DFT results

## Co-Ni-Cu compound CoNiCu2 [Imm2]
EAM (force field) results
G_VRH: 63.24 GPa
Hill Young's modulus EH: 163.7 GPa
Poisson's ratio (Voigt–Reuss–Hill average): 0.294
longitudinal sound velocity vl (polycrystalline): 4.957 km s⁻¹
transverse acoustic velocity vT in polycrystalline form: 2.675 km s⁻¹
Debye temperature (elastic): 393.9 K

## hexagonal diamond Si
PW91 results
G_VRH: 62.16 GPa
Hill Young's modulus EH: 151.3 GPa
second-order elastic constant C11: 182.3 GPa
second-order elastic constant C12: 48.81 GPa
second-order elastic constant C13: 32.98 GPa
measured: Si (Fd-3m): shear modulus = 65 GPa, Young's modulus = 160 GPa (298 K)

## ordered NbAs0.25P0.75 [C2]
PET-OMat-S (machine-learned potential) results
G_VRH: 100.2 GPa
Hill Young's modulus EH: 253.1 GPa

## magnesium tin zinc oxide (MgSnZn2O4) [C2/m]
SevenNet-l3i5 (machine-learned potential) results
G_VRH: 29.29 GPa
Hill Young's modulus EH: 79.59 GPa